Q: What does DFT (LDA) give for tetragonal PTO [P4mm, #99]?
A: The calculated E$_{g}$ is 1.52 eV.

Task: estimate the DFT-HSE06 result for ZnHg$_{2}$CdTe$_{4}$ [P$\bar{4}$m2, #115] (+2% biaxial strain parallel to (110), zero out-of-plane strain).
Answer: calculated E$_{g}$ 0.58 eV

Q: What does DD-PBE0 give for AlZn$_{2}$CuTe$_{4}$ [I$\bar{4}$2m, #121]?
A: The calculated E$_{g}$ is 1.94 eV.

Task: estimate the DFT-r2SCAN result for ordered Hf$_{0.5}$Ti$_{0.5}$Ir$_{3}$ [Fm$\bar{3}$m, #225].
Answer: calculated E$_{g}$ 0.00 eV

Q: What does DFT-HSE06 give for Ga$_{2}$InAl$_{2}$As$_{5}$ [Cm, #8]?
A: The calculated E$_{g}$ is 1.53 eV.

Task: estimate the PBEsol+DMFT result for Cu$_{3}$Rh$_{2}$ [I4/mmm, #139] (under an applied pressure of 4 GPa).
Answer: calculated E$_{g}$ 0.00 eV

Q: What does DFT-HSE06 give for AlScGe [Cmcm, #63]?
A: The calculated E$_{g}$ is 0.00 eV.

Task: estimate the DFT-HSE06 result for Mn$_{7}$S$_{3}$Te$_{4}$ [Imm2, #44] (remark: not the ground state).
Answer: calculated E$_{g}$ 1.11 eV

Q: What does CAM-B3LYP give for Mg$_{5}$S$_{3}$SeTe [Imm2, #44] (applied [100]–[010] shear of +6.75%)?
A: The calculated E$_{g}$ is 5.29 eV.

Task: estimate the HISS+SOC result for Mg3SSeTe [Cm].
Answer: calculated E$_{g}$ 3.22 eV

Q: What does GW (G₀W₀@HSE06) give for Al$_{3}$PAs$_{2}$ [I$\bar{4}$m2, #119]?
A: The calculated E$_{g}$ is 2.40 eV.

Task: estimate the CAM-B3LYP result for Na2BaSrAs2 [P-4m2].
Answer: calculated E$_{g}$ 3.99 eV

Q: What does HISS+SOC give for Nb$_{2}$MgSi$_{2}$ [P4/mbm, #127]?
A: The calculated E$_{g}$ is 0.00 eV.

Task: estimate the GW (G₀W₀@HSE06) result for ordered Sc$_{0.5}$Ga$_{0.5}$N [R$\bar{3}$m, #166] (+1.6% uniaxial strain parallel to [11$\bar{2}$0]).
Answer: calculated E$_{g}$ 2.82 eV

Task: estimate the PBEsol+DMFT result for ZrVS$_{3}$Se [Cm, #8].
Answer: calculated E$_{g}$ 0.00 eV

Q: What does vdW-DF-cx+U give for NbMg$_{2}$O$_{3}$ [C2/m, #12] (using the Mg$_{2}$VO$_{3}$ cell parameters)?
A: The calculated E$_{g}$ is 0.00 eV.